Within rev-vdW-DF2//r2SCAN+rVV10, the reaction O-SiPh(OMe)2* + H2O → O-SiPh(OH)(OMe)* + MeOH (co-reactant's ligand exchange; following O-H* + SiPh(OMe)3 → O-SiPh(OMe)2* + MeOH; the grafted Si is bonded to one O of the surface) on α-cristobalite SiO2(101) with single silanols (one OH per surface Si) at 4.9 per nm² (1.63 nm² slab cell) (remark: r2SCAN+rVV10 missed its lab check on barriers; a higher saddle may lie on the way) is found to have an activation barrier (from the adsorbed state) of 1.20 eV, a transition-state energy (relative to the separated reactants) of 0.48 eV and a reverse barrier (from the adsorbed products) of 1.09 eV.